Simulation summary

- Pd3Nb2Te8 (Pbam, #55): GGA-PBEsol formation energy -0.38 eV per atom